First-principles data

Formula & Case & Theory & Remark & Result \\
\hline
low-density amorphous InGaZnO$_{4}$ (5.53 g/cm³) & metal with a share of the trapped electrons at an O vacancy holding one H (charge -1; with two electrons trapped on metals) & HSE06 ΔSCF on r2SCAN geometries & not checked against measurements; a learned potential made the glass; without the cell's charged background, about 0.2 eV higher per unit of positive charge; some sites may ionize in a larger cell; some sites aren't minima in HSE06; some sites include a lasting rearrangement of the glass; most sites are probably less stable than at charge +1 & ΔE$_{B}$(In 3d) relative to the In average in the defect-free film (mean of 32 sites where the atom is In) -0.44 eV; lowest shift in In 3d core-electron binding energy (ΔCEBE) among 32 indium sites, measured from the indium mean in the defect-free film -1.35 eV; maximum ΔE$_{B}$(In 3d) over 32 In-occupied sites, referenced to the mean for In in the defect-free film 0.07 eV; average In 3d chemical shift for indium bonded to 3 O (12 sites, relative to the mean indium binding energy in the defect-free film) -0.40 eV; average In 3d chemical shift for indium bonded to 4 O (13 sites, relative to the mean indium binding energy in the defect-free film) -0.50 eV; In 3d core-level shift (CLS) from the mean In 3d binding energy of the defect-free film, averaged over the 3 sites with 4 O and 1 H nearest neighbours -0.52 eV \\
amorphous ternary oxide containing indium and gallium in a mole ratio of 2 to 1 & In atom (neighbours O at 2.14, 2.14, 2.15, 2.17, 2.21 and 2.44 Å; nearest metal Ga at 3.18 Å; 2.62 Å from the defect) at interstitial H (charge +1; as a hydroxyl; nearest metals In at 2.5 Å, In at 2.6 Å, In at 2.8 Å, Ga at 2.8 Å and In at 3.1 Å) & LAK ΔSCF on r2SCAN geometries & not checked against measurements; a learned potential made the glass; without the cell's charged background, about 0.2 eV higher per unit of positive charge & In 3d BE shift vs. mean In BE of the defect-free film 0.01 eV \\